Simulation summary

Q: What does r2SCAN-D4//ωB97X-D3(BJ) give for the gas-phase EI fragmentation GeF2(NH2)2 + e⁻ → [GeF(NH2)2]⁺ + F + 2e⁻ (remark: not checked against measurements)?
A: The 0 K thermochemical limit for the reaction is 12.66 eV.

Q: What does CCSD(T)//ωB97X-D3(BJ) give for the electron-impact fragmentation of GeCl(NH2) gas into the positive ion GeCl⁺ and the negative ion NH2⁻ (remark: not checked against measurements)?
A: The 0 K thermochemical limit for the reaction is 10.43 eV.